Calculated properties

tetragonal AgAl₃ (I4/mmm, tetragonal) | DFT (LDA) | DOS near EF (about ±0.2 eV): 0.328 states/eV per atom | Fermi-surface average of vF: 13.38 10⁵ m/s
cubic Li₃Au (Fm3̄m, cubic), +1.5% uniaxial strain along [001] | DFT-PBEsol | DOS near EF (about ±0.2 eV): 0.327 states/eV per atom | Fermi-surface average of vF: 7.288 10⁵ m/s | direction-averaged Drude plasma frequency: 5.943 eV | ħω_p,ab: 5.934 eV | c-axis Drude plasma frequency: 5.961 eV | ΔE vs. the undeformed cell: 0.087 meV per atom